When alpha-BeO (+2.4% biaxial strain in the (10-10) plane, other dimensions held) is calculated with GGA-PBEsol, the lowest optical phonon at the zone centre (negative if imaginary) is 316.2 cm⁻¹.